At the r2SCAN meta-GGA level, tetragonal ZrAl₃ (I4/mmm) (D023 structure, in tension along [110], other stresses relaxed) (remark: not checked against measurements) shows an engineering tensile strain at peak stress of 17.5 %.

At the r2SCAN + one-dimensional multiphonon theory with HSE06 coupling level, the Ca–H complex (Ca_Al–Hᵢ) in w-AlN (net spin 1 μB at charge +1 and 0 μB at charge 0) (remark: such values missed their lab check badly, and real capture can be far faster) shows a direct non-radiative multiphonon capture cross-section for holes at room temperature, defect initially in charge state 0 of 4.6e-16 cm².

According to PBEsol on HSE06 geometries, the C–N complex (C_B–N_B) in h-BN (P6₃/mmc) (at the measured lattice, charge 0, spin 1/2, about C1 symmetry, nucleus: B with 3 N at 1.43 to 1.44 Å, 2.42 Å from the atom with the most spin, the higher in isotropic coupling's size of 2 such) has a ¹¹B isotropic HFCC of 15.8 MHz, a ¹¹B anisotropic hyperfine constant b (A∥ = a + 2b) of 2.59 MHz, a ¹¹B nuclear quadrupole coupling eQV_zz/h of 3.32 MHz and a Voronoi spin population of the atom of 0.018 electrons.

At the r2SCAN meta-GGA level, an O atom (bonded to 3 Ga at 1.85 to 1.88 Å) (the lower in coupling of 2 such) in a-Ga₂O₃ (defect-free, quenched sample 8) (remark: such values missed their lab check; a learned potential made the glass) shows a ¹⁷O C_Q of 4.89 MHz and an EFG tensor asymmetry of 0.10.